Simulation summary

Mn at the Σ5 (310)[001] symmetric tilt grain boundary in fcc Ir, substituting for Ir, 4.28 solute atoms per nm² by PBEsol + Landauer transport (remark: the same calculation in r2SCAN missed its lab check on pure metals' clean boundaries; the solute changed the boundary's structure; what a magnetic solute adds depends strongly on the functional; may not be converged) -> RA_↑ 1.66 fΩ m², RA_↓ 1.41 fΩ m²